DFT results

| Formula | Symmetry | System | Functional | Remark | Result |
|---|---|---|---|---|---|
| Ti/W2N(001) (single adatom, clean surface, tetragonal β-Mo2N structure type) | - | - | rev-vdW-DF2 | the same calculation in r2SCAN+rVV10 missed its lab check on barriers; the adatom is metastable, as it's lower once it enters or rearranges the surface; the surface is metastable, as it has a lower form | activation energy for adatom hopping along the easiest direction 0.800 eV |
| InGaZnO4 in the amorphous state | - | In atom (with a share of the trapped electrons; neighbours O at 2.14, 2.22, 2.24, 2.41 and 2.47 Å; nearest metal Zn at 2.61 Å; 2.01 Å from the defect) at an O vacancy holding one H (charge -1; as H on metal; the missing O was bonded to 3 In and 1 Zn; nearest metals Zn at 1.7 Å, In at 2.0 Å, In at 2.3 Å, In at 2.3 Å and Zn at 3.0 Å) | LAK on r²SCAN geometries | such values missed their lab check, which had only other elements; a learned potential made the glass; it may ionize in a larger cell; metals trap two of the electrons, and in HSE06 such forms are almost never as stable as charge +1; the sign means little, as η is near 1 | ¹¹⁵In quadrupolar coupling constant C_Q 205 MHz; EFG tensor asymmetry 0.97 |
| clean MgO(100) | - | N atom (bonded to 2 C and Zr, and to Mg of the surface; one of 3 alike) of intact adsorbed Zr(NEtMe)4, adsorption density 0.71 nm⁻² | r²SCAN ΔSCF on r²SCAN+rVV10 geometries | not checked against measurements | N 1s BE shift (ref. N bonded to 2 C and Zr in TEMAZ gas) -0.33 eV; initial-state part of the N 1s shift (relative to N bonded to 2 C and Zr in gaseous Zr(NEtMe)4) 0.46 eV; final-state (screening) part of the N 1s shift (relative to N bonded to 2 C and Zr in gaseous Zr(NEtMe)4) -0.79 eV |
| gaseous ZrCl4(SMe2)⁺ | - | doublet, in loosely held pieces, cation of: tetrachloro(dimethyl sulfide)zirconium | ωB97X-D3(BJ) | - | shortest Zr–Cl distance 2.286 Å; R_Zr–S 4.150 Å |
| gas-phase reaction MoOCl3 + SiH4 → Mo(O)HCl2 + SiH3Cl | - | - | PBE0-D3(BJ) | - | magnitude of the imaginary vibrational frequency at the first-order saddle point 284 cm-1; transition-state Si-H bond length (bond being broken) 1.723 Å; transition-state Mo-Cl bond length (bond being broken) 2.420 Å; forming Mo-H bond length in the transition state 1.787 Å; forming Cl-Si bond length in the transition state 2.376 Å |
| decomposition of surface-bound BCl2 to surface-bound BCl and chlorine adatom on Ru(0001) | - | - | RPBE//rev-vdW-DF2 | - | energy barrier for the surface reaction from the adsorbed initial state 0.08 eV |
| the gas-phase dissociation TiMeCl2⁺ → TiCl2 + CH3⁺ | - | - | ωB97M-V//ωB97X-D3(BJ) | not checked against measurements | reaction energy for dissociation at 0 K 3.80 eV |
| amorphous Al2O3 surface with an OH density of 7.2 nm⁻² | - | reaction [C5H7O2]* + Hf(NMe2)4 → NMe2* + [C5H7O2]Hf(NMe2)3* (Hf(NMe2)4 = tetrakis(dimethylamido)hafnium) at a full inhibitor layer of acetylacetone (enol) (bound by Hacac + OH* → C5H7O2* + H2O; 3.6 per nm²), 1.11 nm² surface unit cell, gas-phase pressure of 10 Pa | transition-state theory on optB88-vdW//r²SCAN+rVV10 | not checked against measurements; a higher saddle may lie on the way; from a constrained structure, not a true saddle; one patch of a glass that a learned potential made; the product can fall back, so it assumes a further step that takes 1 s; the slab has a lower form; with estimated vibrations | log10(r_net / s⁻¹) per site at 150 °C, competing reactions neglected -15.8; log10(r_net / s⁻¹) per site at 250 °C, competing reactions neglected -16.3; log10(r_net / s⁻¹) per site at 350 °C, competing reactions neglected -16.7 |
| adsorbate-free Co(0001) | - | surface Co atom (bonded to 9 Co, and to F of the adsorbate; 0.2 Å above the adsorbate-free surface's top heavy atom; one of 6 alike) beside reacted MoF6 (split into F5Mo (on Co) and F (on Co)), adsorption density 1.19 nm⁻² | RPBE ΔSCF on r²SCAN+rVV10 geometries | its lab check passed, but had no case like this; other products may be lower; about the mean of a spin-split line | XPS chemical shift of Co 2p3/2 from the substrate component -0.23 eV |
| 4H-carborundum | - | As-vacancy pair (As_Si–V_Si), 4H polytype, charge -1, spin 1, on the quasi-cubic site of Si and the quasi-cubic site of Si, about C1 symmetry, nucleus: Si with 4 C at 1.83 to 1.90 Å, 1.83 Å from the atom with the most spin, the lower in isotropic coupling's size of 2 such | DD-PBE0 on HSE06 geometries | the isotropic part lacks core polarization | isotropic part of the ²⁹Si hyperfine tensor 14.6 MHz; axial spin-dipolar term b of the ²⁹Si A-tensor (A∥ = a_iso + 2b) 0.19 MHz |
| polar orthorhombic ZrO2 (space group Pca2₁) | - | polar-phase (001) in-plane lattice, ε∥ = +2%, this phase in its lowest-energy epitaxial orientation | r²SCAN+rVV10 | not checked against measurements | shortest pseudocubic lattice parameter 5.000 Å; intermediate pseudo-cubic cell parameter 5.162 Å; pseudocubic long-axis length 5.376 Å |
| antipolar orthorhombic (Pbca) Hf0.5Zr0.5O2 with Ba on 3.12% of the cation sites and compensating vacancies on 1.56% of the O sites | - | stress-free, one quasi-random Zr16Hf15BaO63 cell | HSE06 on r²SCAN+rVV10 geometries | not checked against measurements | relative energy with respect to the ferroelectric Pca2_1 phase -12.3 meV per formula unit |
| P substituting for Ni at the (110) twin boundary in MnP-type NiSi | - | one solute atom per 0.68 nm² | RPBE | not checked against measurements | segregation energy at the most stable site, relative to a substitutional site in bulk NiSi (negative = favorable segregation) -0.50 eV |
| bare Mo(110) | - | surface Mo atom (bonded to 10 Mo, and to F of the adsorbate; level with the adsorbate-free surface's top heavy atom; one of 2 alike) beside reacted HF (split into F (on Mo) and H (on Mo)), coverage 0.89 per nm² | PBEsol ΔSCF on r²SCAN+rVV10 geometries | its lab check passed, but had no case like this; other products may be lower | binding energy of the Mo 3d5/2 photoemission line (zero at the Fermi level, calibrated using one measured line) 227.79 eV; XPS chemical shift of Mo 3d5/2 from the substrate component -0.11 eV |
| AlN in the amorphous state | - | one Ne atom, min.-energy site, 1 cell, d(center–nearest atom) = 2.47 Å in pristine glass, min. contact d(Ne···Al) = 2.52 Å | PBE0-D3(BJ) on r²SCAN+rVV10 geometries | not checked against measurements; a learned potential made the glass | gas insertion energy E_ins (w.r.t. the free gas, negative for binding) 0.50 eV |
| free pair of neutral hydrogen and titanium atoms | - | lowest electronic state found, relative to the separated-atom limit | scalar-relativistic PBE0 | not checked against measurements | interaction energy at a separation of 1.2 Å 0.385 eV; interaction energy at a separation of 1.3 Å -0.834 eV; interaction energy at a separation of 1.4 Å -1.634 eV |
| amorphous SiO2 containing one OH for every six silicon atoms (simulated as Si36O75H6) | - | one N2 molecule, at rest in the deepest energy well of a single cell, centered 3.17 Å from the closest atom of the undisturbed matrix, with a closest contact of 3.05 Å between N and O | r²SCAN+rVV10 | the glass is a bond-switching model | ω_harm of the guest (highest mode, fixed host) 2500 cm-1; 2nd highest harmonic frequency of the guest (host atoms fixed) 120 cm-1; 3rd highest harmonic frequency from the guest-only partial Hessian 100 cm-1; 4th highest harmonic frequency from the guest-only partial Hessian 90 cm-1; 5th highest harmonic frequency from the guest-only partial Hessian 80 cm-1; 6th highest harmonic frequency from the guest-only partial Hessian 40 cm-1 |
| gaseous Cr(acac)⁻ | - | septet, anion of: (acetylacetonato)chromium | PBE0-D3(BJ)//ωB97X-D3(BJ) | the quintet is spin-contaminated, so the true gap may differ much | Eel(quintet) − Eel(septet) 0.41 eV |
| hexagonal titanium (Ti) | P63/mmc | substitutional Cr solute on the Ti site at the (0001) deformation fault (I2) | DFT-r2SCAN | this method probably overstates the magnetism | magnetic moment of Cr at the site nearest the fault plane 3.24 μB; magnetic moment of Cr far from the fault 3.16 μB |
| single Na adatom on a free-standing pristine 1T-HfSe2 monolayer | - | relaxed adsorbed position, 48 atoms per periodic cell of the sheet | HSE06+rVV10 on r²SCAN+rVV10 geometries | the spin state depends on the k-mesh | HOMO energy relative to the vacuum level on the atom's side -4.30 eV; LUMO energy relative to the vacuum level on the atom's side -4.07 eV |
| GaN with dual cation substitution by Ca (8.33%) and Zr (8.33%) in the layered-hexagonal (h-BN-type) phase, layers held planar | - | relaxed lattice parameters and positions (zero stress), one Ga40Ca4Zr4N48 SQS, no configurational averaging | DFT-r2SCAN | not checked against measurements | a-axis lattice constant 3.403 Å; lattice parameter c 4.718 Å |
| amorphous phase of In-Ga-Zn-O with 2:2:1 cation stoichiometry | - | O atom (bonded to 1 In, 1 Ga and 1 Zn; 3.87 Å from the defect) at interstitial H (charge +1; as a hydroxyl; nearest metals Zn at 2.4 Å, Zn at 2.4 Å, In at 2.7 Å, In at 3.4 Å and Ga at 3.5 Å) | DFT-r2SCAN | such values missed their lab check; a learned potential made the glass | NQCC C_Q for ¹⁷O 5.79 MHz; EFG tensor asymmetry 0.42 |
| methyl-functionalized amorphous SiO2 (model of SiOCH) with 2.8 Si-CH3/nm² and 1.4 OH/nm² | - | reaction O-H* + Ru(EtCp)(NC4H4) → O-Ru(NC4H4)* + EtCpH (Ru(EtCp)(NC4H4) = (ethylcyclopentadienyl)(pyrrolyl)ruthenium), 1.45 nm² periodic slab model | r²SCAN+rVV10 | not checked against measurements; one patch of a glass that a learned potential made; the slab may have a lower form | ΔE_rxn (separated reactants → adsorbed products) 0.33 eV; net reaction energy with reactants and products at infinite separation 2.30 eV; desorption energy of the gaseous by-product 1.98 eV |
| gas-phase reaction TiCl3(OSiMe3) → TiCl3 + OSiMe3 | - | - | a collision-limit estimate on ωB97M-V//PBE0-D3(BJ) | not checked against measurements; unsure, as CCSD(T) disagrees | upper limit of log10 k∞ (k∞ in s⁻¹) at 200 °C -30.7; upper limit of log10 k∞ (k∞ in s⁻¹) at 300 °C -22.1; upper limit of log10 k∞ (k∞ in s⁻¹) at 400 °C -16.0 |